DFT results

compound & symmetry & functional & result \\
\hline
Al$_2$AuPtTi$_2$ & No. 187 & DFT-r2SCAN & ρλ figure of merit along the worst transport axis 20.5 ×10⁻¹⁶ Ω m²; degree of spin polarization of the current -34 % \\
Ni2Rh2Ir5 & C2/m & DFT-r2SCAN & ρλ figure of merit along the worst transport axis 14.2 ×10⁻¹⁶ Ω m² \\
AlAu$_3$Y$_2$ & No. 69 & DFT-r2SCAN & ρλ figure of merit along the worst transport axis 15.9 ×10⁻¹⁶ Ω m² \\
RuNi$_2$Cr & No. 59 & DFT-r2SCAN & ρλ figure of merit along the worst transport axis 18.6 ×10⁻¹⁶ Ω m² \\
Ni$_2$SrAsN & No. 63 & DFT-r2SCAN & ρλ figure of merit along the worst transport axis 45.7 ×10⁻¹⁶ Ω m² \\
Ga$_3$Mo$_4$V$_2$C$_3$ & No. 15 & DFT-r2SCAN & ρλ figure of merit along the worst transport axis 34.0 ×10⁻¹⁶ Ω m² \\
BiAuPd & No. 63 & DFT-r2SCAN & ρλ figure of merit along the worst transport axis 18.6 ×10⁻¹⁶ Ω m² \\
Au$_3$Pt$_2$Ca$_8$ & No. 65 & DFT-r2SCAN & ρλ figure of merit along the worst transport axis 32.8 ×10⁻¹⁶ Ω m² \\